Computed values

| Compound | Space group | System | Theory | Remark | Result |
|---|---|---|---|---|---|
| triclinic LaO$_{2}$ (100) | P$\bar{1}$ | 8.8 Å thick layer | vdW-DF2 | doubtful | work function 5.0 eV |
| AgMnBr3 | C2/m | - | LDA | - | largest spin moment on one atom 4.755 μB |
| cubic VRu$_{3}$ (111) | Pm$\bar{3}$m | 13.0 Å thick layer | r2SCAN | - | calculated band gap 0.0 eV |
| trigonal Sc$_{6}$PdSi$_{2}$ | P31m | - | vdW-DF3-opt2 | doubtful: the cell's symmetry or starting geometry may have kept it from a lower structure | density of states within about 0.4 eV of the Fermi level 1.328 states/eV per atom |